DFT results

At the MACE-MPA-0 (machine-learned potential) level, ordered Ta₀.₅Nb₁.₅CN [P3m1, #156] shows a bulk modulus B of 336 GPa.